DFT results

r2SCAN-D4/SMD//B3LYP-D4 predicts that the NbO(OH)2-NHNbO(OH)2 + OH⁻ reaction in water (Nb–N cleavage, cluster model of an oxidized Nb nitride surface) (3 further explicit waters, etchant at 1 mol/L, hydrolysis) (remark: this method missed its lab check; includes the metal's uptake of water; the metal may hold too few waters; forms with a further bridge, which can be much lower, were left out) has a ΔGTS relative to the free reactants for Nb–N bond scission at 25 °C of -94.2 kJ mol⁻¹ and a free energy of the product complex with respect to the isolated reactants at 25 °C of -166.6 kJ mol⁻¹.